DFT results

DFT (r2SCAN) gives K_i in 4H-SiC a Bader charge of the K atom in charge state +1 of 0.34 e.
DFT (r2SCAN) predicts that interstitial K in HfO2 (space group Pca21) has a Bader charge of the K atom in charge state +1 of 0.71 e.
r2SCAN+rVV10 gives K_i in 2H-WS2 a Bader charge of the K atom in charge state +1 of 0.75 e.